Calculated properties

## low-density a-InGaZnO4 model with ρ = 5.24 g·cm⁻³, O atom (bonded to 2 In and 2 Zn at 1.94 to 2.17 Å), quenched structure 3, no defects
DFT-r2SCAN results
remark: such values missed their lab check; a learned potential made the glass
¹⁷O C_Q: 1.84 MHz
quadrupole asymmetry parameter η: 0.71